[DFT-r2SCAN] orthorhombic Fe5CoP3 (Amm2): density = 7.31 g/cm³, energy above competing phases = 13 meV/atom, cohesive energy = 4.59 eV/atom, states at Fermi level = 0.34 per eV per atom
[DFT-r2SCAN] Au2HfO5 (P-1): volume = 13.1 Å³/atom